Simulation summary

compound  symmetry  method  V/N [A^3/atom]
In2GaP2As  I-4m2  HSE06  24.7
V3Ni2  I4/mmm  MEAM (force field)  12.6